With HSE06 hybrid DFT, we obtain for GaAl4P5 (space group P21) a calculated smallest direct band-gap energy Eg,dir of 2.90 eV and a calculated Eg (with SOC) of 2.52 eV.
Calculations on VPo2 (space group C2/m) with r2SCAN+rVV10 yield a maximum atomic magnetic moment μ_max of 1.81 μ_B, a spontaneous magnetization of 0.00 T, a magnitude of the spin polarization at the Fermi level of 0.00 % and an energy gain of the FM state over the most stable alternative spin configuration of -13 meV per magnetic atom.
With r2SCAN meta-GGA, we obtain for the (120) Mg2NiRhAs2 surface (space group Pmn21) (nonmagnetic calculation) a workfunction of 4.2 eV.
With r2SCAN meta-GGA, we obtain for YMgAlSiO6 (space group Ibca) a mass density of 4.18 g/cm3, an E_compound − E_competing phases of 32 meV/atom and an E_coh of 6.45 eV atom⁻¹.
Calculations on LiGaO2 (space group Pnma) with r2SCAN+rVV10 yield a G of 100 GPa and a Young's modulus of 249 GPa.
With r2SCAN meta-GGA, we obtain for ScTaAl2 (space group P4/mmm) (remark: the magnetic order is undecided) a magnetic moment of 0.0 Bohr magnetons per atom.
Calculations on TlCuGaO4 (space group P21/m) with HSE06 hybrid DFT yield a calculated band gap of 1.4 eV.
With r2SCAN+rVV10, we obtain for PbHg10TcSe4S8 (space group P1) a heat of formation of -0.2 eV atom⁻¹.